Calculated properties

crystal	symmetry	case	functional	remark	²⁰⁹Bi hyperfine coupling, principal component smallest in absolute value [MHz]	second-largest-magnitude principal hyperfine constant of ²⁰⁹Bi [MHz]	largest-magnitude principal value of the ²⁰⁹Bi hyperfine tensor [MHz]
orthorhombic disilicon dinitride oxide	Cmc2_1	Bi substitutional on Si, charge 0, spin 1/2, about C1 symmetry, nucleus: Bi with 1 O at 2.10 Å and 3 N at 2.10 to 2.12 Å, part of the defect, 2.1 Å from the atom with the most spin	HSE06	the isotropic part lacks core polarization	19499	19654	19812